Task: estimate the r²SCAN+rVV10 result for the W_5 cluster on the clean wurtzite ZnO(10-10) surface (energetically preferred flat adsorption geometry) (remark: the flat form isn't level).
Answer: minimum W-W interatomic distance in the cluster 2.37 angstrom, d_min(O_surf) 1.90 angstrom, cluster charge by Bader (QTAIM) partitioning 1.92 e, total Hirshfeld spin moment of the cluster 1.5 Bohr magnetons and E_adh (vs. isolated cluster at its as-adsorbed geometry, positive if bound) 11.79 eV